According to LAK, the (010) surface plane of PbSnSTe (P21/m) (8.6 Å thick film) has an ionisation energy of 4.61 eV.

According to HSE, the (001) surface plane of RhSbS (P213) (6.0 Å thick film) has an ionisation energy of 5.23 eV.

At the HISS level, the (010) surface of PtGeTe (Pca21) (18.9 Å film) shows an ionisation energy of 5.44 eV.

According to HSE, the (11-20) surface plane of Pb2SnSSe2 (P-3m1) (4.2 Å thick film) has an ionisation energy of 4.96 eV.

According to GGA-PBEsol, the (010) surface plane of CaBi2O4 (Fdd2) (6.0 Å thick film) has an ionisation energy of 5.36 eV.

At the HISS level, the (010) surface of Cd3ZnS3Se (Cm) (8.1 Å film) shows an ionisation energy of 7.00 eV.

At the GGA-PBEsol level, the (010) surface of AgInSTe (Cc) (13.0 Å film) shows an ionisation energy of 5.46 eV.

At the r²SCAN level, the (100) surface plane of AgSbS (Pnma) (6.2 Å thick film) shows an ionisation energy of 4.93 eV.

According to GGA-PBEsol, a N atom occupying an O lattice site (N_O) (3-fold site) in a sheet of MnTeMoO6 (1 in every 24 substituted) (remark: not the ground state; doubtful) has an ionisation energy of 5.68 eV.

According to HISS, an atomically thin sheet of ordered ReS0.5Se0.5Te (remark: doubtful: the cell isn't fully relaxed) has an ionisation energy of 5.68 eV.

At the r²SCAN level, the (010) surface plane of Rb2MgZn2Se4 (C2/m) (8.0 Å thick film) shows an ionisation energy of 4.59 eV.

At the DFT-LDA level, the (100) surface plane of KAg2VO4 (I-42m) (11.6 Å thick film) shows an ionisation energy of 5.69 eV.

At the HISS level, the (11-20) surface plane of Mg2Pb2SnS5 (R3m) (7.9 Å thick film) (remark: doubtful: the cells may differ in a second way, such as a distortion that only some of them made, so their differences needn't come from the stated change) shows an ionisation energy of 5.61 eV.

According to MS0, a (11-20) film of Rb2YScS4 (about 8 Å thick, with Cs for the outermost Rb) has an ionisation energy of 4.42 eV.

At the HSE level, the (11-20) surface plane of Sr4HgPb2 (R-3m) (8.5 Å thick film) shows an ionisation energy of 3.08 eV.

At the r²SCAN level, the (010) surface plane of ordered SnS0.5Te0.5 (Pmc21) (9.2 Å thick film) shows an ionisation energy of 5.09 eV.